Computed values

Calculations on the cleavage of the Si-N bond in Si(NH2)F2-N(SiH3)2 (Si3N4 cluster model) by aqueous HF in the presence of HCl (extra explicit H2O: 3, etchant: 1 mol/L, preassociated, mechanism: associative) with ωB97M-V/SMD//B3LYP-D4 (remark: this method missed its lab check; a structure keeps a stray imaginary mode) yield an electronic energy of the fifth saddle point (breaking of the silicon–nitrogen bond) measured from the separated-reactant limit of -140.0 kJ/mol.